First-principles data

transition-state theory on HSE06-D3(BJ)//r2SCAN+rVV10 gives the reaction O-SiHCl2* + N2O → O-SiCl2(OH)* + N2 (oxidant's insertion; following O-H* + SiHCl3 → O-SiHCl2* + HCl; the grafted Si is bonded to one O of the surface) on α-cristobalite SiO2(101) with 4.9 single silanols per nm² (1.63 nm² cell) (remark: not checked against measurements) a log10 of the rate of crossing the barrier in s⁻¹ (from the gas at 1 Torr, per free site, 100 °C) of -22.4, a log10 of the rate of crossing the barrier in s⁻¹ (from the gas at 1 Torr, per free site, 200 °C) of -17.0, a log10 of the rate of crossing the barrier in s⁻¹ (from the gas at 1 Torr, per free site, 300 °C) of -13.4, a log10 of the rate of crossing the barrier in s⁻¹ (from the gas at 1 Torr, per free site, 400 °C) of -10.9, a log10 of the rate constant of crossing the barrier in s⁻¹ (from the adsorbed state, 100 °C) of -16.1 and a log10 of the rate constant of crossing the barrier in s⁻¹ (from the adsorbed state, 200 °C) of -10.1.